[r2SCAN+U+rVV10] CrI₂ in C2/m: ⟨q_Bader⟩(Cr) = 1.11 e, ⟨q_Bader⟩(I) = -0.55 e
[DFT (r2SCAN)] CoIr₂ in Immm: optical reflectivity R at 450 nm = 71 %, optical reflectivity R at 550 nm = 70 %, optical reflectivity R at 633 nm = 69 %, optical reflectivity R at 650 nm = 69 %